First-principles data

formula, space group, system, functional, electronic density of states near the Fermi level (within about 0.4 eV) [states/eV per atom], E_strain [meV atom⁻¹], tension-positive uniaxial stress [GPa]
SrPdIn3Ga, "Cm, no. 8", "uniaxial [010] strain of -1.5%, laterally clamped", PBEsol, 0.377, 1.832, -1.730